Compound, Symmetry, Case, Functional, Remark, Average outward relaxation of the first-neighbor shell around the defect [Å], Maximum host-atom displacement Δr_max [Å]
La2YPt4Ga3, C222, "Y_{La}[0], cell size N_atoms = 30", DFT (PBEsol), -, -0.019, 0.087
LaTaN2O, Pbcm, "V_{Ta}[0], cell size N_atoms = 40", r2SCAN meta-GGA, -, 0.061, 0.223
TaMnIr2, P4/mmm, "Ta_{Mn}[0], cell size N_atoms = 32", DFT (PBEsol), -, 0.060, 0.154
RuNiCu, P3m1, "Ni_{Cu}[0], cell size N_atoms = 27", r2SCAN meta-GGA, -, -0.017, 0.045
InGaN2, Amm2, "V_{Ga}[0] (site 2 of 2), cell size N_atoms = 32", HSE06 hybrid DFT, -, 0.275, 0.321
CoAl5, I4/mcm, "neutral Al vacancy (2-fold site), 24-atom cell", r2SCAN meta-GGA, -, 0.092, 0.136
Zr3TaN2, Cmcm, "V_{N}[0] (next to 1 Ta and 5 Zr), cell size N_atoms = 24", r2SCAN meta-GGA, -, 0.034, 0.060
SrCuGe, P4/nmm, "V_{Cu}[0], cell size N_atoms = 24", r2SCAN meta-GGA, -, 0.038, 0.101
MnPd2Ga, P4/mmm, "neutral Mn vacancy, 32-atom cell", DFT (PBEsol), -, -0.034, 0.092
Ga4B3As7, Cm, "V_{Ga}[0] (site 1 of 4), cell size N_atoms = 42", r2SCAN meta-GGA, -, -0.296, 0.309
YbPd, Pm-3m, "neutral Pd vacancy, 32-atom cell", r2SCAN meta-GGA, -, 0.009, 0.011
Au5Sb3, Pmm2, "Au_{Sb}[0] (site 3 of 3), cell size N_atoms = 32", DFT (PBEsol), -, -0.088, 0.173
SnGe3Si2N8, C2/m, "V_{Ge}[0] (6-fold site), cell size N_atoms = 28", DFT (PBEsol), -, 0.096, 0.274
Ag2SnSb, P21/m, "neutral Ag-on-Sn antisite, 32-atom cell", r2SCAN meta-GGA, -, -0.049, 0.219
Ca2RuPt3Si4, P-4m2, "Pt_{Si}[0] (site 2 of 3), cell size N_atoms = 30", r2SCAN meta-GGA, -, 0.204, 0.213
GaAl5Sb6, Pmm2, "V_{Sb}[0] (site 4 of 4), cell size N_atoms = 48", r2SCAN meta-GGA, -, -0.361, 0.496
Pb6SnS3Se4, P1, "neutral Pb vacancy (site 2 of 6), 28-atom cell", DFT (PBEsol), -, 0.105, 0.334
CoPdAs6, C2/m, "V_{As}[0] (site 2 of 4), cell size N_atoms = 32", r2SCAN meta-GGA, -, -0.031, 0.267
FeCoNi2, P4/mmm, "neutral Co vacancy, 32-atom cell", DFT (PBEsol), -, -0.015, 0.054
Ga8P3As3Sb2, Amm2, "neutral Ga vacancy (next to 4 P), 32-atom cell", r2SCAN meta-GGA, -, -0.050, 0.158
MgZr6Sn, P-6m2, "V_{Zr}[0] (site 2 of 2), cell size N_atoms = 24", r2SCAN meta-GGA, -, -0.026, 0.130
In5GaP4Sb2, P3m1, "Sb_{In}[0] (site 3 of 5), cell size N_atoms = 36", r2SCAN meta-GGA, -, 0.130, 0.337
GaAl7P4As4, P1, "As_{P}[0] (site 3 of 4), cell size N_atoms = 32", r2SCAN meta-GGA, -, 0.056, 0.061
CsAg3Br6, P1, "neutral Br vacancy (site 6 of 6), 30-atom cell", r2SCAN meta-GGA, -, 0.357, 0.806
Zr3Ir2NiZn2Ga, Cm, "Ga_{Ir}[0], cell size N_atoms = 27", r2SCAN meta-GGA, -, 0.038, 0.086
PdAgO2, P2/m, "V_{Pd}[0] (4-fold site), cell size N_atoms = 24", r2SCAN meta-GGA, -, 0.156, 0.769
TiNi3Si4, Pm, "V_{Ti}[0], cell size N_atoms = 32", r2SCAN meta-GGA, -, -0.066, 0.318
Lu2GeSiO7, Cm, "V_{Lu}[0], cell size N_atoms = 33", r2SCAN meta-GGA, doubtful, 0.443, 0.875
Ag4Sn3Se8, R-3m, "V_{Se}[0] (4-fold site), cell size N_atoms = 30", r2SCAN meta-GGA, -, 0.032, 0.239
BaSrAl4O8, P-31m, "V_{Al}[0], cell size N_atoms = 42", r2SCAN meta-GGA, -, 0.237, 0.402
Ga2AlB3As6, Cm, "V_{B}[0] (site 3 of 3), cell size N_atoms = 48", r2SCAN meta-GGA, -, 0.020, 0.180
CuCd2GaS4, Cm, "V_{Cu}[0], cell size N_atoms = 32", r2SCAN meta-GGA, -, -0.010, 0.218